First-principles data

LaAu$_6$Ga$_4$ (space group P$\bar{6}$m2) | r2SCAN meta-GGA | interband ε2 (3 eV) 12 | interband ε2 (5 eV) 5.7